LDA gives the AuPtFe₂ (110) surface (space group No. 123) (7.6 Å film) a density of states within about 0.2 eV of the Fermi energy of 0.911 states/eV per atom, an electron spin polarization in an energy window around E_F of -53.68 % and a largest single-site spin moment (m_max) of 3.003 μ_B.
TASK gives the (110) surface of WPd8 (space group I4/mmm) (17.4 Å film) a density of states within about 0.2 eV of the Fermi energy of 0.661 states/eV per atom.
optPBE-vdW gives the (100) surface of PuOBr (space group P4/nmm) (6.1 Å film) (remark: doubtful) a density of states within about 0.2 eV of the Fermi energy of 1.593 states/eV per atom and an electron spin polarization in an energy window around E_F of 100 %.
r2SCAN predicts that Co₄LaCaAs₄ (space group No. 123) has a density of states within about 0.2 eV of the Fermi energy of 0.491 states/eV per atom, an electron spin polarization in an energy window around E_F of -1.64 % and a largest single-site spin moment (m_max) of 0.926 μ_B.
TM predicts that a film, in (100) orientation, of SnAg₄Pd (about 9 Å thick (on the ordered crystal's own axes)) (remark: doubtful) has a density of states within about 0.2 eV of the Fermi energy of 0.244 states/eV per atom.
HSE06 gives the Nb₅Te₄ (110) surface (space group No. 87) (14.5 Å film) a density of states within about 0.2 eV of the Fermi energy of 0.373 states/eV per atom.
PBEsol predicts that a film, in (110) orientation, of AgZrMg (about 12 Å thick (on the ordered crystal's own axes), with Au for the outermost Ag) has a density of states within about 0.2 eV of the Fermi energy of 0.685 states/eV per atom.
LDA gives the Ti₂Te₃ (100) surface (space group No. 12) (12.0 Å film) a density of states within about 0.2 eV of the Fermi energy of 0.868 states/eV per atom.
LDA predicts that ScGeSe3 (space group Cmc21) has a density of states within about 0.2 eV of the Fermi energy of 0.284 states/eV per atom.
HSE06 predicts that the YGeBi (001) surface (space group No. 63) (6.2 Å film) (remark: doubtful) has a density of states within about 0.2 eV of the Fermi energy of 0.364 states/eV per atom.
r2SCAN gives the Co₅Cr (010) surface (space group No. 38) (7.4 Å film) (remark: doubtful) a density of states within about 0.2 eV of the Fermi energy of 0.873 states/eV per atom, an electron spin polarization in an energy window around E_F of -53.49 % and a largest single-site spin moment (m_max) of 3.138 μ_B.
r2SCAN predicts that the (101) surface of Sr8Ag (space group I4/mmm) (8.4 Å film) (remark: doubtful) has a density of states within about 0.2 eV of the Fermi energy of 1.133 states/eV per atom.
PBEsol predicts that the (100) surface of Sr2CuWO6 (space group I4/m) (8.0 Å film) has a density of states within about 0.2 eV of the Fermi energy of 0.300 states/eV per atom, an electron spin polarization in an energy window around E_F of -31.00 % and a largest single-site spin moment (m_max) of 0.475 μ_B.
HSE12 predicts that Hf2Co2Zn (space group Immm) has a density of states within about 0.2 eV of the Fermi energy of 0.481 states/eV per atom.
PBEsol+SOC predicts that Pd₄Mn (space group No. 87) (remark: not the ground state) has a density of states within about 0.2 eV of the Fermi energy of 1.106 states/eV per atom, a largest single-site spin moment (m_max) of 3.882 μ_B and a magnitude of the largest atomic orbital magnetic moment of 0.015 μ_B.
HSE06 predicts that the Zn₂CuIrBa₄ (112̄0) surface (space group No. 187) (11.1 Å film) has a density of states within about 0.2 eV of the Fermi energy of 0.512 states/eV per atom.
HSE06 gives the CoNbP (101̄0) surface (space group No. 189) (5.2 Å film) a density of states within about 0.2 eV of the Fermi energy of 0.649 states/eV per atom.
r2SCAN gives the (001) surface of Co4GaSe8 (space group F-43m) (15.0 Å film) a density of states within about 0.2 eV of the Fermi energy of 0.444 states/eV per atom.
rMS-RPBEl predicts that the Cu₅Au (100) surface (space group No. 65) (9.2 Å film) (remark: doubtful: the k-mesh, or the interpolation on it, may be too coarse) has a density of states within about 0.2 eV of the Fermi energy of 0.418 states/eV per atom.
r2SCAN gives the Co₃Rh₂ (101̄1) surface (space group No. 166) (11.2 Å film) a density of states within about 0.2 eV of the Fermi energy of 0.957 states/eV per atom, an electron spin polarization in an energy window around E_F of -56.52 % and a largest single-site spin moment (m_max) of 2.216 μ_B.
r²SCAN+SOC predicts that the Zn₂PdTi (110) surface (space group No. 216) (8.6 Å film) has a density of states within about 0.2 eV of the Fermi energy of 0.546 states/eV per atom.
HISS+SOC predicts that MoWTa (space group No. 107) has a density of states within about 0.2 eV of the Fermi energy of 0.358 states/eV per atom and a Fermi velocity averaged over the Fermi surface of 7.379 10⁵ m/s.
HSE06 predicts that Sc2PdAg (space group P4/mmm) has a density of states within about 0.2 eV of the Fermi energy of 0.540 states/eV per atom and a Fermi velocity averaged over the Fermi surface of 6.862 10⁵ m/s.
HISS gives the ZnCo₂Ge (110) surface (space group No. 123) (4.0 Å film) a density of states within about 0.2 eV of the Fermi energy of 0.247 states/eV per atom, an electron spin polarization in an energy window around E_F of 20.23 % and a largest single-site spin moment (m_max) of 1.955 μ_B.
HSE06 gives the CuAuSi (110) surface (space group No. 216) (8.1 Å film) (remark: doubtful) a density of states within about 0.2 eV of the Fermi energy of 0.224 states/eV per atom.
r2SCAN predicts that the Al₄ZnIr₅ (101) surface (space group No. 123) (11.7 Å film) has a density of states within about 0.2 eV of the Fermi energy of 0.298 states/eV per atom.
LDA predicts that the In₂Ag₃Ca₂ (100) surface (space group No. 12) (10.2 Å film) has a density of states within about 0.2 eV of the Fermi energy of 0.602 states/eV per atom.
r2SCAN gives the Al₅NbTi₂ (100) surface (space group No. 139) (5.9 Å film) a density of states within about 0.2 eV of the Fermi energy of 0.664 states/eV per atom.
LDA predicts that cobalt phosphorus trisulfide (CoPS₃) (space group No. 12) has a density of states within about 0.2 eV of the Fermi energy of 0.537 states/eV per atom.
r2SCAN gives a film, in (110) orientation, of NiCo₂Ru₂Si₁₀ (about 9 Å thick (on the ordered crystal's own axes), with Ir for the outermost Co) a density of states within about 0.2 eV of the Fermi energy of 0.310 states/eV per atom.
LDA predicts that a film, in (0001) orientation, of In₃Ir₂ (about 11 Å thick, with Cd for the outermost In) has a density of states within about 0.2 eV of the Fermi energy of 0.454 states/eV per atom.
r2SCAN gives the (110) surface of ScZrZn2 (space group Fm-3m) (7.0 Å film) a density of states within about 0.2 eV of the Fermi energy of 0.947 states/eV per atom.